Simulation summary

La2LuScO6 (#156); SevenNet-0 (machine-learned potential) (remark: doubtful: the cell and its end members may not have kept one structure); mixing enthalpy with respect to P3m1 LaLuO3 and P3m1 LaScO3: 4.520 meV per atom